Computed values

r2SCAN gives a neutral missing gold atom (v_Au) in Sr2CaAu2 in P4/mbm (40-atom cell) an electronic density of states near the Fermi level (within about 0.4 eV) of 0.590 states/eV per atom.
LAK gives a neutral missing calcium atom (v_Ca) (site 2 of 3) in Ca5As4P4 in C2/m (26-atom cell, from the pure elements) (remark: doubtful: it includes the strain energy of another functional's geometry) an energy of formation of 4.64 eV.
PET-OMat-S (machine-learned potential) gives Zr2Ir(101) in I4/mcm (8.5 Å film) an E_surf of 1.69 J/m^2.
r2SCAN predicts that phosphorus replacing oxygen (P_O) (site 4 of 5) in Bi2Se3O10 in C2/c (1 in 20) has a ΔE_sub of 4.18 eV.
PET-MAD-S 1.6 (machine-learned potential) predicts that Cs2PbCl2At2 in I4/mmm has an elastic stiffness constant C44 of 6.00 GPa and a Hill-averaged Poisson ratio of 0.235.
BEEF-vdW predicts that a neutral Sc vacancy in ScGaN2 in R-3m (28-atom cell) (remark: doubtful: the moment doesn't fit the electron count, so bands are partly filled on this k-mesh) has a cell spin magnetic moment of 1.855 Bohr magnetons and a largest local magnetic moment (spin contribution) of 0.176 Bohr magnetons.
r2SCAN+D3(BJ)-ATM+SOC gives germanium replacing aluminum (Ge_Al) in BaZn3Al4 in P4/mmm (1 in 16) (remark: doubtful: it includes the strain energy of another functional's geometry) a ΔE_sub of 0.07 eV.
HSE06 predicts that a neutral O interstitial in Zr2TiGeO8 in Imm2 (36-atom cell) has a calculated widest band gap in the vicinity of the Fermi level of 4.298 eV and a calculated gap between the highest occupied and lowest unoccupied levels of 4.298 eV.